Experiment gives bulk CaSiN2 (orthorhombic, Pbca) an optical gap of 4.16 eV (approximate value, diffuse reflection spectrum).
Task: estimate the HSE06 hybrid DFT result for a (110)-oriented calcium silicon nitride surface (I-42d) (3.7 Å film).
Answer: calculated band gap 3.18 eV